Simulation summary

r2SCAN on HSE06 geometries gives B on Si's site next to C on Si's site in 3C-SiC [F-43m] (3C polytype, charge 0, spin 1/2, about Cs symmetry, nucleus: C with 4 C at 1.57 to 1.68 Å, part of the defect, 1.57 Å from the atom with the most spin) (remark: in a test radical the isotropic part was over 25% off the all-electron value) an isotropic ¹³C hyperfine coupling a of -21.5 MHz and an axial ¹³C hyperfine coupling b (A∥ = a + 2b) of 0.66 MHz.